First-principles data

| crystal | symmetry | system | method | result |
|---|---|---|---|---|
| Zn₃F₇ | #65 | - | r²SCAN+rVV10 | spectral width of the transparent region above the lowest plasmon frequency 7.15 eV; width of the photon-energy interval showing hyperbolic behaviour 0.82 eV; C* 27; CIE 1976 lightness (L*) 52; red–green coordinate a* -9; CIELAB b* 25 |
| AlAu₄ | #198 | - | a learned potential, quasi-harmonic to first order, on a structure that the potential relaxed and DFT didn't | average linear thermal expansion coefficient at 300 K (machine-learning potential) 14.4 ppm/K; average linear CTE (300–1000 K, MLIP) 14.7 ppm/K; Grüneisen γ (300 K, ML potential) 2.91; (∂P/∂T)_V at 300 K from a machine-learned interatomic potential 7.10 MPa/K; axial thermal expansivity along a at T = 300 K using a machine-learned force field 14.4 ppm/K; b-axis CTE at 300 K (ML potential) 14.4 ppm/K |
| NaCs₂SbCl₆ double perovskite | #225 | - | HSE06+D3 | ΔEf -1.79 eV/atom |
| Cs2HfI6 | Fm-3m | - | r²SCAN+rVV10 | mass per unit volume 5.16 g/cm^3; formation energy ΔEcp relative to the most competing phases -69 meV atom⁻¹; cohesive energy of the solid 3.34 eV/atom |
| Bi₃LaS₆ | #11 | - | r²SCAN+rVV10 | ΔEf -0.98 eV/atom |
| WTl₂O₄ | #164 | - | hybrid DFT (HSE06) | cell volume per atom 21.1 Å3/atom |
| AuRbTe | #51 | - | DFT (r2SCAN) | static dielectric constant κ 10.0 |
| SrCsAs | #62 | - | r²SCAN+rVV10 | mass per unit volume 4.44 g/cm^3; formation energy ΔEcp relative to the most competing phases 10 meV atom⁻¹; cohesive energy of the solid 2.94 eV/atom |
| Mg₃B₂C₄N₄ | #12 | - | DFT (r2SCAN) | ion-clamped dielectric constant 6.00 |
| AlLaSi₂ | #164 | - | DFT (r2SCAN) | mass per unit volume 4.24 g/cm^3; formation energy ΔEcp relative to the most competing phases -5 meV atom⁻¹; cohesive energy of the solid 4.78 eV/atom; total density of states (TDOS) at EF 0.29 per eV per atom |
| AlGaMgSe₄ | #82 | - | G0W0 from r²SCAN | minimum over k of Ec(k) − Ev(k) in r2SCAN-based G0W0 3.92 eV; G₀W₀/r²SCAN gap difference Eg(direct) − Eg(fundamental) 0.00 eV |
| MgS₂ | #62 | - | DFT (r2SCAN) | cell volume per atom 19.8 Å3/atom |
| Cu₃K₃P₂ | #63 | gap: own, wavelength: 589, thickness: 500 | r²SCAN+rVV10 (with r²SCAN's spin-orbit coupling added) | calculated lowest direct gap minus fundamental gap (SOC included) 0.10 eV |
| FeKRb₂F₆ | #225 | - | a symmetry test for polarity (on r²SCAN+U's structure) | intrinsic coercive field 0.0 MV/cm |
| SnHgLi₂Te₄ | #82 | - | r²SCAN+rVV10 | net magnetic moment μ 0.00 μ_B/atom |
| Al₅NiSc | #123 | - | DFT (r2SCAN) | lowest optical phonon frequency at Γ 181 cm-1; highest zone-centre vibrational wavenumber excluding the longitudinal-optical (LO) shift 379 cm-1 |